two-step thermal ALD of Rh on Rh(111) (first CpRh(CH2=CHCH=CH2), then HCOOH), doses: 10 Pa for 2 s then 100 Pa for 10 s, with 5 s purges by a mean-field microkinetic model on optB88-vdW//rev-vdW-DF2 (worse than guessing on published processes) (remark: this model missed its lab check; the precursor already loosens a ligand as it lands; the model has no sink for the precursor's carbon, so any that stays limits growth; self-limited growth, with solid C favoured) → net Rh growth per cycle (400 °C) 0.19 atoms/nm²